r2SCAN meta-GGA gives CdTe (strained +1.5% in shear between [001] and [110]) a strain energy per atom of 0.491 meV atom⁻¹ and a shear stress τ of 0.298 GPa.

GGA-PBEsol predicts that monoclinic SnCdCu2Se3Te in Cm (-0.5% equibiaxial strain in (010)) has a strain energy per atom of 0.389 meV atom⁻¹ and an average in-plane stress (σ_xx + σ_yy)/2 (tensile > 0) of -0.484 GPa.

MS0 predicts that IrPS in P213 (+1.2% uniaxial strain along [001]) has a strain energy per atom of 2.919 meV atom⁻¹ and a uniaxial stress (tension positive) of 5.377 GPa.

GGA-PBEsol gives monoclinic WCa3O6 in C2/m (ε_[100] = -3%, uniaxial) a strain energy per atom of 7.236 meV atom⁻¹ and a uniaxial stress (tension positive) of -6.015 GPa.

PET-OMat-S (machine-learned potential) gives cubic PdTiGe in F-43m (+1.5% equibiaxial strain in (110)) a strain energy per atom of 5.425 meV atom⁻¹ and an average in-plane stress (σ_xx + σ_yy)/2 (tensile > 0) of 3.196 GPa.

PET-OMat-S (machine-learned potential) predicts that cubic PbSiO3 in Pm-3m (-4.5% equibiaxial strain in (001)) has a strain energy per atom of 36.54 meV atom⁻¹ and an average in-plane stress (σ_xx + σ_yy)/2 (tensile > 0) of -13.09 GPa.

MACE-MPA-0 (machine-learned potential) gives Y2CoPtB in P4/mmm (+3% biaxial strain in the (110) plane, other dimensions held) a strain energy per atom of 24.33 meV atom⁻¹ and an average in-plane stress (σ_xx + σ_yy)/2 (tensile > 0) of 6.503 GPa.

PET-MAD-S 1.6 (machine-learned potential) predicts that tetragonal HgAu2GeTe4 in I-42m (ε = +1% along [100], all other strain components zero) has a strain energy per atom of 0.537 meV atom⁻¹ and a uniaxial stress (tension positive) of 0.557 GPa.

r2SCAN meta-GGA gives beta-PbO2 in P4_2/mnm (+1.2% equibiaxial strain in (100)) a strain energy per atom of 1.940 meV atom⁻¹ and an average in-plane stress (σ_xx + σ_yy)/2 (tensile > 0) of 1.857 GPa.

PET-MAD-S 1.6 (machine-learned potential) gives monoclinic HfCd2O4 in C2/m (+1.5% equibiaxial strain in (001)) a strain energy per atom of 2.596 meV atom⁻¹ and an average in-plane stress (σ_xx + σ_yy)/2 (tensile > 0) of 2.034 GPa.

GGA-PBEsol predicts that rhombohedral ordered GaP0.4As0.4Sb0.2 in R3m (+0.5% equibiaxial strain in (10-10)) has a strain energy per atom of 0.393 meV atom⁻¹ and an average in-plane stress (σ_xx + σ_yy)/2 (tensile > 0) of 0.627 GPa.

PET-OMAD-S (machine-learned potential) predicts that hexagonal WN2 in P-6m2 (+1.2% equibiaxial strain in (10-10)) has a strain energy per atom of 6.592 meV atom⁻¹ and an average in-plane stress (σ_xx + σ_yy)/2 (tensile > 0) of 9.223 GPa.

PET-MAD-S 1.6 (machine-learned potential) predicts that Ga2NP in R3m (+2% uniaxial strain along [1-100], other dimensions held) has a strain energy per atom of 3.735 meV atom⁻¹ and a uniaxial stress (tension positive) of 3.734 GPa.

HSE06+D3(BJ) gives monoclinic ordered HfS1.25Te0.75 in Pm (ε = +1.6% along [100], all other strain components zero) a strain energy per atom of 2.268 meV atom⁻¹ and a uniaxial stress (tension positive) of 1.887 GPa.

r²SCAN+rVV10 predicts that tetragonal ZnRb2GeSe4 in I-42m (-1% equibiaxial strain in (100)) has a strain energy per atom of 1.242 meV atom⁻¹ and an average in-plane stress (σ_xx + σ_yy)/2 (tensile > 0) of -0.731 GPa.

r2SCAN meta-GGA predicts that rhombohedral AlB4N5 in R3m (+1% equibiaxial strain in (0001), other strain components zero) has a strain energy per atom of 3.204 meV atom⁻¹ and an average in-plane stress (σ_xx + σ_yy)/2 (tensile > 0) of 8.110 GPa.